Computed values

Compound, System, Theory, Remark, Result
H2O* → OH* + H* on Cp-precovered Ru(0001) (1.9 Cp/nm²), lateral cell area: 1.59 nm², rev-vdW-DF2, this method missed its lab check on clean surfaces' barriers, "activation energy from the adsorbed reactant 0.62 eV; reverse barrier height, Eb,rev, from products at infinite separation on the surface 1.15 eV"
the reaction SiH2I2* → SiH2I* + I* on Si-terminated NbSi2(10-12) precovered with 5.2 I per nm², 1.53 nm² cell, rev-vdW-DF2, "this method missed its lab check on clean surfaces' barriers; the surface itself rearranges; a lower path, on which other bonds change too, may exist", activation energy from the adsorbed reactant 1.08 eV
"transfer of one H atom from adsorbed cyclo[CH2CH2CH2CH2CH2] to the surface, giving cyclo[CH2CH2CH2CH2CH]*, on the aluminum-terminated (100) facet of NiAl", -, RPBE//rev-vdW-DF2, "the reactant is unbound in this method, so this means little", activation energy from the adsorbed reactant 1.03 eV
reaction O2* → 2 O* on Ir(211) precovered with 1.6 hfac per nm², "1.82 nm² cell, hfac: hexafluoroacetylacetonate", RPBE//rev-vdW-DF2, -, "activation energy from the adsorbed reactant 0.01 eV; reverse barrier height, Eb,rev, from products at infinite separation on the surface 2.08 eV"
the reaction Al(CH3)3F* → Al(CH3)3* + F* on Al/Ru-terminated RuAl(110), -, RPBE//rev-vdW-DF2, "a bond is so stretched that an adsorbate may be little more than its pieces; only an estimate, as no saddle converged", activation energy from the adsorbed reactant 0.17 eV
the reaction CCO* → CO* + C* on Mo(321) precovered with 18.9 O per nm², 1.11 nm² cell, rev-vdW-DF2, this method missed its lab check on clean surfaces' barriers; the surface itself rearranges; the layer rearranges into a lower form than its reference; an adsorbed state may be short-lived; the layer has a lower arrangement that the search missed; counts from the reactant's rearranged layer; may include a further rebuilding of the surface, activation energy from the adsorbed reactant 1.70 eV
"step SiH3N(CH3)2* → SiH2N(CH3)2* + H* on Cl-precovered CsCl-type RuSi(110) (Ru/Si termination, 7.2 Cl nm⁻²)", lateral cell area: 0.97 nm², RPBE//rev-vdW-DF2, "the surface itself rearranges; the layer rearranges into a higher form than its reference, and a lower one may exist; the barrier may be too high, as the path starts above the reactants' lowest state; the reactant is unbound in this method, so this means little", activation energy from the adsorbed reactant 0.58 eV
dissociation of adsorbed Si2H6 into 2 adsorbed SiH3 on the Si-terminated TaSi2(10-12) surface precovered with 9.2 Cl per nm², lateral cell area: 1.53 nm², r2SCAN+rVV10//rev-vdW-DF2, "the same calculation in rev-vdW-DF2 missed its lab check on clean surfaces' barriers; the surface itself rearranges; the layer rearranges into a lower form than its reference; it may split as it lands; the layer has a lower arrangement that the search missed; counts from the reactant's rearranged layer; the top may be too high, as its layer is in a higher form than the reactant's; may include a further rebuilding of the surface; the layer is metastable; only an estimate, as no saddle converged", activation energy from the adsorbed reactant 2.91 eV
the reaction AlCl3I* → AlCl3* + I* on Al/Cu-terminated η2-CuAl(001) (axes b < c < a), -, RPBE//rev-vdW-DF2, -, activation energy from the adsorbed reactant 0.09 eV
reaction Si(CH3)3(OCH(CH2N(CH3)2)(CH3))* → dmap* + Si(CH3)3* on Ni(111), dmap: 1-dimethylamino-2-propoxide, RPBE//rev-vdW-DF2, "the reactant is unbound in this method, so this means little", activation energy from the adsorbed reactant 2.19 eV
the reaction CH3CH2OH* → CH3CHOH* + H* on Rh(111) precovered with 1.9 (MeCp) per nm², 1.57 nm² cell, rev-vdW-DF2, this method missed its lab check on clean surfaces' barriers, "activation energy from the adsorbed reactant 0.66 eV; reverse barrier height, Eb,rev, from products at infinite separation on the surface 0.76 eV"
"AlCl3* → AlCl2* + Cl* on Br-precovered, Al-terminated Al3Ta(110) (7.2 Br/nm²)", lateral cell area: 1.4 nm², rev-vdW-DF2, this method missed its lab check on clean surfaces' barriers; the surface itself rearranges; the layer has a lower arrangement that the search missed; may include a further rebuilding of the surface, activation energy from the adsorbed reactant 0.82 eV
the reaction Ta(NH3)Cp2* → TaCp2* + NH3* on N-terminated ε-TaN(10-11), -, r2SCAN+rVV10//rev-vdW-DF2, the same calculation in rev-vdW-DF2 missed its lab check, activation energy from the adsorbed reactant 0.82 eV
the reaction Co(tmeda)Cl2* → Co(tmeda)Cl* + Cl* on Co/Si-terminated CoSi(100) precovered with 10.2 H per nm², "1.56 nm² cell, tmeda: tetramethylethylenediamine", RPBE//rev-vdW-DF2, "the reactant is unbound in this method, so this means little; the top lies below the separated reactants or products", activation energy from the adsorbed reactant -0.67 eV
conversion of the ring species cyclo[C(O)CCH2CH2CHCCH2CH2]* to cyclo[C(O)CCHCH2CHCCH2CH2]* with release of H* onto Pt(111), -, rev-vdW-DF2, this method missed its lab check, activation energy from the adsorbed reactant 0.46 eV
the reaction Rh(Cp)* → Rh(cyclo[CCHCHCHCH])* + H* on Al/Rh-terminated RhAl(110) precovered with 4.9 AlCl per nm², 1.01 nm² cell, optB88-vdW//rev-vdW-DF2, the same calculation in rev-vdW-DF2 missed its lab check on clean surfaces' barriers; an adsorbed state may be short-lived, "activation energy from the adsorbed reactant 1.63 eV; reverse barrier height, Eb,rev, from products at infinite separation on the surface 0.61 eV"
the reaction SiH2CH3* → SiHCH3* + H* on Mo/Si-terminated tetragonal MoSi2(110), -, optB88-vdW//rev-vdW-DF2, the same calculation in rev-vdW-DF2 missed its lab check, activation energy from the adsorbed reactant 0.28 eV
reaction Al(N(CH3)2)(acac)* → Al(acac)* + N(CH3)2* on Al/Cu-terminated θ-CuAl2(101), acac: acetylacetonate, r2SCAN+rVV10//rev-vdW-DF2, the same calculation in rev-vdW-DF2 missed its lab check, activation energy from the adsorbed reactant 0.88 eV
reaction Ti(N(CH3)2)3(Cp)* → Ti(cyclo[CCHCHCHCH])(N(CH3)2)3* + H* on Si-terminated C54-TiSi2(111) precovered with 2.8 (Cp) per nm², lateral cell area: 1.82 nm², rev-vdW-DF2, this method missed its lab check on clean surfaces' barriers, activation energy from the adsorbed reactant 1.74 eV; ETS relative to the gas-phase reactant 1.06 eV
reaction Rh(CO)* → Rh* + CO* on Si-terminated MnP-type RhSi(011) (axes b < a < c) precovered with 2.5 Cl per nm², lateral cell area: 1.58 nm², r2SCAN+rVV10//rev-vdW-DF2, the same calculation in rev-vdW-DF2 missed its lab check on clean surfaces' barriers, "activation energy from the adsorbed reactant 1.55 eV; reverse barrier height, Eb,rev, from products at infinite separation on the surface 0.72 eV; change in apparent activation energy relative to the clean surface, both measured from the gas phase 0.14 eV"
the reaction Co(CO)3(NO)* → Co(CO)3* + NO* on Si-terminated CoSi2(111) precovered with 2.7 N(CH3)2 per nm², 1.12 nm² cell, optB88-vdW//rev-vdW-DF2, the same calculation in rev-vdW-DF2 missed its lab check on clean surfaces' barriers; DFT didn't follow the whole path, activation energy from the adsorbed reactant 0.21 eV
surface dissociation step CH3C(CH3)CH3* + * → CH3C(CH2)CH3* + H* on Hf/N-terminated HfN(100), -, rev-vdW-DF2, this method missed its lab check, activation energy from the adsorbed reactant 1.36 eV
"transfer of one I atom from adsorbed cyclo[CH(SiI3)CHCHCHCH] to the surface, giving cyclo[CH(SiI2)CHCHCHCH]*, on the silicon-terminated (110) facet of Mo5Si3", -, r2SCAN+rVV10//rev-vdW-DF2, the same calculation in rev-vdW-DF2 missed its lab check; an earlier saddle may be higher, activation energy from the adsorbed reactant 0.53 eV; ETS relative to the gas-phase reactant -1.49 eV
the reaction HN(CH3)2* → N(CH3)2* + H* on Al-terminated D023-ZrAl3(110), -, rev-vdW-DF2, this method missed its lab check, activation energy from the adsorbed reactant 1.04 eV; ETS relative to the gas-phase reactant -0.20 eV